Computed values

| Crystal | Symmetry | Functional | 450 nm reflectance [%] | 550 nm reflectance [%] | 633 nm reflectance [%] | 650 nm reflectance [%] |
|---|---|---|---|---|---|---|
| Ag3In2Sn2 | C2/m | DFT-r2SCAN | 70 | 73 | 75 | 76 |
| Ni4SnAs3 | Imm2 | DFT-r2SCAN | 40 | 55 | 62 | 63 |
| TiCoZnAl | F-43m | DFT-r2SCAN | 49 | 53 | 51 | 51 |
| LaNi2SnSb | P4/nmm | DFT-r2SCAN | 38 | 47 | 50 | 50 |
| CeCdSn2 | P4/mmm | DFT-r2SCAN | 58 | 65 | 65 | 65 |
| ZrTiGe | P-62m | DFT-r2SCAN | 40 | 47 | 57 | 58 |
| FeNi6Rh | P-6m2 | DFT-r2SCAN | 66 | 69 | 68 | 68 |
| NiRh2Te2 | Ibam | DFT-r2SCAN | 57 | 56 | 57 | 57 |
| Ag3O | P21/m | DFT-r2SCAN | 34 | 34 | 34 | 35 |
| Pt5InSi | P4/mmm | DFT-r2SCAN | 60 | 59 | 59 | 59 |
| SrSnBi2 | P4/mmm | r2SCAN+rVV10 | 72 | 77 | 78 | 79 |
| Cu5Au6In | P2/m | DFT-r2SCAN | 48 | 63 | 80 | 83 |
| TaCuSn2 | P4/nmm | DFT-r2SCAN | 54 | 55 | 55 | 55 |
| Mn5Si | P4/mmm | DFT-r2SCAN | 47 | 50 | 50 | 51 |
| Nb4MoGe3 | I4/mcm | DFT-r2SCAN | 53 | 55 | 57 | 58 |
| Ta2BC | Cmcm | DFT-r2SCAN | 47 | 45 | 45 | 45 |